{"compound": "AlInSb₂", "space_group": "#115", "method": "RPA@r2SCAN", "enthalpy of mixing ΔH_mix from the F4̄3m end members InSb and AlSb [meV/atom]": 12.49}